At the PBEsol level, CaYbMg4Bi4 (space group C2/m) shows a V/N of 29.1 Å³/atom.
According to Tersoff (force field), SiGe3 (space group P-4m2) (+1.2% biaxial strain in the (001) plane) has a softest optical mode frequency at q = 0 (negative if unstable) of 165.9 cm⁻¹.